DFT results

According to PBEsol, ZrBeSi [P6_3/mmc] ((11-20)-plane biaxial strain: -2%) has a mean in-plane stress σ∥ (positive = tensile) of -7.333 GPa.
According to PBEsol, K4CuAlF8 [C2/m] (under biaxial strain of -3% in the (001) plane, other dimensions fixed) has a mean in-plane stress σ∥ (positive = tensile) of -4.151 GPa.
According to LDA, Ba2TiSnO6 [P4/mmm] ((110)-plane biaxial strain: -2%) has a mean in-plane stress σ∥ (positive = tensile) of -8.078 GPa.
According to PW91, Ag3Cu2In [P-6m2] (+1.5% biaxial strain in the (0001) plane) has a mean in-plane stress σ∥ (positive = tensile) of 2.330 GPa.
According to PBEsol, SiGe15 [P3m1] (under biaxial strain of +2% in the (0001) plane, other dimensions fixed) has a mean in-plane stress σ∥ (positive = tensile) of 3.100 GPa.
According to rev-vdW-DF2, tungsten(VI) sulfide [Pm-3m] ((111)-plane biaxial strain: -2.4%) has a mean in-plane stress σ∥ (positive = tensile) of -2.844 GPa.
At the MACE-MPA-0+D3(BJ) (machine-learned potential) level, ZnSiO3 [Ibam] (+3% biaxial strain in the (001) plane, other dimensions held) (remark: doubtful: it relaxed to a cell whose proportions differ from the given one's by over 8%) shows a mean in-plane stress σ∥ (positive = tensile) of -7.472 GPa.
At the rev-vdW-DF2 level, Ge2Ga2Te5 [P-3m1] ((0001)-plane biaxial strain: -1.2%) shows a mean in-plane stress σ∥ (positive = tensile) of -0.968 GPa.
At the PBEsol level, ScInN2 [R-3m] ((11-20)-plane biaxial strain: +3%) shows a mean in-plane stress σ∥ (positive = tensile) of 11.24 GPa.
According to PBEsol, aluminum orthotantalate [C2/m] ((001)-plane biaxial strain: -3.6%) has a mean in-plane stress σ∥ (positive = tensile) of -16.23 GPa.
At the PBE level, Sn4SeTe3 [P4/mmm] ((001)-plane biaxial strain: -3%) shows a mean in-plane stress σ∥ (positive = tensile) of -4.287 GPa.
At the PBEsol level, SnGe7 [P3m1] ((0001)-plane biaxial strain: +3%) shows a mean in-plane stress σ∥ (positive = tensile) of 3.912 GPa.
At the PBE level, cadmium monoantimonide [Pbca] (under biaxial strain of -3% in the (010) plane, other dimensions fixed) shows a mean in-plane stress σ∥ (positive = tensile) of -2.986 GPa.
According to r2SCAN, Hf3Nb2O10 [I4/mmm] ((001)-plane biaxial strain: -2.4%) has a mean in-plane stress σ∥ (positive = tensile) of -16.29 GPa.
According to PBE, GeSi5N8 [I-4] (under biaxial strain of +3% in the (110) plane, other dimensions fixed) has a mean in-plane stress σ∥ (positive = tensile) of 15.71 GPa.
At the PBE+D3(BJ) level, Ga8Se5S3 [P3m1] (-3% biaxial strain in the (0001) plane) shows a mean in-plane stress σ∥ (positive = tensile) of -4.029 GPa.
At the PBEsol level, Ba2SrPbO [P4/mmm] ((001)-plane biaxial strain: +3.6%) shows a mean in-plane stress σ∥ (positive = tensile) of 2.255 GPa.
At the PBE level, SiGeC14 [Imm2] (+1.5% biaxial strain in the (100) plane) shows a mean in-plane stress σ∥ (positive = tensile) of 11.45 GPa.
At the RPBE level, RuCuAl [F-43m] ((111)-plane biaxial strain: -3%) (remark: doubtful) shows a mean in-plane stress σ∥ (positive = tensile) of -2.952 GPa.
At the PBEsol level, Ge4Si [Imma] ((001)-plane biaxial strain: -1.5%) shows a mean in-plane stress σ∥ (positive = tensile) of -2.160 GPa.
At the PBEsol level, Sc2InGaN4 [P2_1/m] (under biaxial strain of -2.4% in the (001) plane, other dimensions fixed) shows a mean in-plane stress σ∥ (positive = tensile) of -13.54 GPa.
At the vdW-DF-cx level, rhombohedral rubidium germanium triiodide [R3m] ((10-10)-plane biaxial strain: +1.5%) shows a mean in-plane stress σ∥ (positive = tensile) of 0.394 GPa.
According to r2SCAN, sodium zinc orthosilicate [Pc] (under biaxial strain of +2.4% in the (001) plane, other dimensions fixed) has a mean in-plane stress σ∥ (positive = tensile) of 3.704 GPa.
According to PBEsol, copper chromium disulfide [R3m] (under biaxial strain of +3% in the (0001) plane, other dimensions fixed) (remark: doubtful) has a mean in-plane stress σ∥ (positive = tensile) of 5.830 GPa.